Calculated properties

## a-InGaO (In:Ga = 2:1), O atom (bonded to 4 In; 3.05 Å from the defect) at an O vacancy (charge +2; the missing O was bonded to 2 In and 1 Ga; nearest metals Ga at 2.0 Å, In at 2.3 Å, In at 2.6 Å, Ga at 2.9 Å and Ga at 3.7 Å)
r2SCAN results
remark: such values missed their lab check; a learned potential made the glass
¹⁷O C_Q: 2.02 MHz
asymmetry parameter of the nuclear quadrupole interaction: 0.81

## amorphous indium gallium zinc oxide with an atomic ratio of In:Ga:Zn = 4:1:1, O atom (bonded to 2 In, 1 Ga and 1 Zn; 2.55 Å from the defect) at an O vacancy (charge +2; the missing O was bonded to 4 In; nearest metals In at 2.0 Å, In at 2.6 Å, In at 2.6 Å, In at 2.7 Å and In at 3.6 Å)
LAK on r2SCAN geometries results
remark: such values missed their lab check; a learned potential made the glass; includes a lasting rearrangement of the glass
¹⁷O C_Q: -1.62 MHz

## a-InZnO (In:Zn = 1:3), O atom (bonded to 4 Zn; 3.56 Å from the defect) at interstitial H (charge -1; as a hydroxyl; nearest metals Zn at 2.5 Å, In at 2.5 Å, Zn at 2.6 Å, In at 2.7 Å and Zn at 2.7 Å)
r2SCAN results
remark: such values missed their lab check; a learned potential made the glass; it may ionize in a larger cell; metals trap two of the electrons, and in HSE06 such forms are almost never as stable as charge +1
¹⁷O C_Q: -2.63 MHz
asymmetry parameter of the nuclear quadrupole interaction: 0.47

## amorphous In-Ga oxide (In:Ga = 1:1), O atom (bonded to 3 Ga; 3.98 Å from the defect) at interstitial H (charge -1; as H on metal; nearest metals Ga at 1.5 Å, Ga at 1.7 Å, Ga at 2.9 Å, In at 3.0 Å and In at 3.3 Å)
HSE06 on r2SCAN geometries results
remark: such values missed their lab check; a learned potential made the glass; usually not the lowest form at this charge
¹⁷O C_Q: 4.77 MHz

## a-GaZnO (Ga:Zn = 5:1), O atom (bonded to 1 Ga and 2 Zn; 3.30 Å from the defect) at interstitial H (charge -1; as a hydroxyl; nearest metals Ga at 2.5 Å, Ga at 2.5 Å, Ga at 2.5 Å, Zn at 2.6 Å and Ga at 3.2 Å)
r2SCAN results
remark: such values missed their lab check; a learned potential made the glass; metals trap two of the electrons
¹⁷O C_Q: 5.35 MHz
asymmetry parameter of the nuclear quadrupole interaction: 0.69

## a-GaZnO (Ga:Zn = 1:5), O atom (bonded to 1 Ga and 2 Zn at 1.81 to 1.93 Å), undefected host, quenched structure no. 7
HSE06 on r2SCAN geometries results
remark: such values missed their lab check; a learned potential made the glass
¹⁷O C_Q: 4.00 MHz

## a-InZnO (In:Zn = 1:5), O atom (bonded to 5 Zn at 1.97 to 2.46 Å), undefected host, quenched structure no. 4
r2SCAN results
remark: such values missed their lab check; a learned potential made the glass
¹⁷O C_Q: 1.83 MHz
asymmetry parameter of the nuclear quadrupole interaction: 0.83

## a-GaZnO (Ga:Zn = 2:1), O atom (bonded to 1 Ga and 2 Zn; 2.39 Å from the defect) at interstitial H (charge -1; as H on metal; nearest metals Ga at 1.7 Å, Ga at 1.8 Å, Zn at 2.7 Å, Zn at 3.0 Å and Ga at 3.1 Å)
LAK on r2SCAN geometries results
remark: such values missed their lab check; a learned potential made the glass; usually not the lowest form at this charge
¹⁷O C_Q: 3.98 MHz

## a-InGaO (In:Ga = 1:5), O atom (bonded to 3 Ga; 2.73 Å from the defect) at an O vacancy (charge +2; the missing O was bonded to 3 Ga; nearest metals Ga at 2.2 Å, Ga at 2.3 Å, Ga at 2.3 Å, Ga at 3.4 Å and In at 3.4 Å)
LAK on r2SCAN geometries results
remark: such values missed their lab check; a learned potential made the glass
¹⁷O C_Q: 5.23 MHz

## a-InZnO (In:Zn = 1:2), O atom (bonded to 1 In and 3 Zn; 3.41 Å from the defect) at an O vacancy (charge +2; the missing O was bonded to 2 In and 2 Zn; nearest metals Zn at 2.2 Å, In at 2.5 Å, In at 2.6 Å, Zn at 2.7 Å and Zn at 3.1 Å)
r2SCAN results
remark: such values missed their lab check; a learned potential made the glass
¹⁷O C_Q: -1.14 MHz
asymmetry parameter of the nuclear quadrupole interaction: 0.78

## amorphous indium gallium zinc oxide with an atomic ratio of In:Ga:Zn = 1:1:4, O atom (bonded to 2 Ga and 1 Zn; 3.00 Å from the defect) at interstitial H (charge -1; as a hydroxyl; nearest metals Zn at 2.3 Å, Zn at 2.5 Å, Zn at 2.5 Å, Zn at 2.6 Å and Zn at 2.9 Å)
HSE06 on r2SCAN geometries results
remark: such values missed their lab check; a learned potential made the glass; metals trap two of the electrons, and in HSE06 such forms are almost never as stable as charge +1; includes a lasting rearrangement of the glass
¹⁷O C_Q: 5.06 MHz

## amorphous In-Ga-Zn oxide (In:Ga:Zn = 1:4:1), O atom (bonded to 3 Ga; 2.46 Å from the defect) at an O vacancy holding one H (charge -1; as H on metal; the missing O was bonded to 1 In and 3 Ga; nearest metals Ga at 1.8 Å, Ga at 2.0 Å, In at 2.5 Å, Ga at 2.5 Å and Ga at 3.1 Å)
r2SCAN results
remark: such values missed their lab check; a learned potential made the glass; metals trap two of the electrons, and in HSE06 such forms are almost never as stable as charge +1
¹⁷O C_Q: 4.73 MHz
asymmetry parameter of the nuclear quadrupole interaction: 0.39

## amorphous indium gallium zinc oxide with an atomic ratio of In:Ga:Zn = 10:1:1, O atom (bonded to 2 In, 1 Ga and 1 Zn at 1.89 to 2.42 Å), undefected host, quenched structure no. 6
HSE06 on r2SCAN geometries results
remark: such values missed their lab check; a learned potential made the glass
¹⁷O C_Q: 4.20 MHz

## a-InZnO (In:Zn = 2:1), O atom (bonded to 2 In and 2 Zn; to 1 In and 2 Zn without the defect; 2.82 Å from the defect) at an O vacancy holding one H (charge -1; as H on metal; the missing O was bonded to 2 In and 1 Zn; nearest metals In at 1.4 Å, In at 2.0 Å, Zn at 3.1 Å, Zn at 3.2 Å and In at 3.7 Å)
LAK on r2SCAN geometries results
remark: such values missed their lab check; a learned potential made the glass; metals trap two of the electrons, and in HSE06 such forms are almost never as stable as charge +1; includes a lasting rearrangement of the glass
¹⁷O C_Q: -2.26 MHz

## amorphous indium gallium zinc oxide with an atomic ratio of In:Ga:Zn = 1:3:6, O atom (bonded to 2 In and 2 Zn; 3.85 Å from the defect) at interstitial H (charge -1; as H on metal; nearest metals Zn at 1.6 Å, Zn at 1.9 Å, Zn at 2.7 Å, Ga at 2.9 Å and Zn at 3.3 Å)
LAK on r2SCAN geometries results
remark: such values missed their lab check; a learned potential made the glass; usually not the lowest form at this charge; includes a lasting rearrangement of the glass; the sign means little, as η is near 1
¹⁷O C_Q: 1.69 MHz

## amorphous indium gallium zinc oxide with an atomic ratio of In:Ga:Zn = 3:2:1, O atom (bonded to 3 In; to 4 In without the defect; 3.00 Å from the defect) at an O vacancy with one H 2.3 Å away (charge -1; as H on metal; the missing O was bonded to 2 In and 2 Ga; the metals nearest to the vacant site are In at 1.8 Å, Ga at 2.2 Å, In at 2.4 Å, Ga at 2.4 Å and In at 2.8 Å)
r2SCAN results
remark: such values missed their lab check; a learned potential made the glass; metals trap two of the electrons, and in HSE06 such forms are almost never as stable as charge +1
¹⁷O C_Q: 3.33 MHz
asymmetry parameter of the nuclear quadrupole interaction: 0.38